Formula & Functional & Remark & Result \\
\hline
Mg diffusion along the (11-22)[1-100] symmetric tilt grain boundary in hcp Ru & r²SCAN & this method missed its lab check & diffusion activation energy along [1$\bar{1}$00], including any defect formation 4.17 eV; diffusion activation energy along [11$\bar{2}$$\bar{3}$], including any defect formation 3.64 eV; minimum activation energy over directions, referenced to bulk diffusion -1.26 eV; Q$_{gb}$,min − Q$_{bulk}$ + E$_{seg}$ -1.73 eV \\
Co solute diffusion along the fcc-Cu Σ7 (321)/[$\bar{1}$11] symmetric tilt GB & r²SCAN & this method missed its lab check & diffusion activation energy along [$\bar{1}$11], including any defect formation 1.09 eV; diffusion activation energy along [1$\bar{4}$5], including any defect formation 1.09 eV; minimum activation energy over directions, referenced to bulk diffusion -0.89 eV; Q$_{gb}$,min − Q$_{bulk}$ + E$_{seg}$ -0.91 eV \\